Computed values

According to one-shot HSE06 on r2SCAN+rVV10 orbitals and geometries, a free-standing (010) film of 6 cation layers cut from polar orthorhombic (Pca21) ZrO2 (polar axis c, 2×1 cell, bare, doped with 2 Gd for Zr and 1 O vacancy per 54 Å² cell, dopants in the second cation layer) (remark: the same calculation in r2SCAN+rVV10 missed its lab check; the doped film is only metastable; the doped film is only metastable with the dopants in the middle; includes a rearrangement of a face with the dopants in the middle) has a dopant segregation energy ΔE_seg from the slab centre (negative when favoured) of 0.211 eV per Gd.

According to PBEsol on r2SCAN+rVV10 geometries, an antipolar Pbca HfO2 (001) slab in vacuum (6 cation layers) (indexed on a 10.0 × 5.2 × 5.0 Å cell, bare, doped with 2 Gd for Hf and 1 O vacancy per 52 Å² cell, dopants in the second cation layer) (remark: the same calculation in r2SCAN+rVV10 missed its lab check; includes a move of the O vacancy to the surface; includes a rearrangement of a face with the dopants in the middle) has a dopant segregation energy ΔE_seg from the slab centre (negative when favoured) of -0.325 eV per Gd.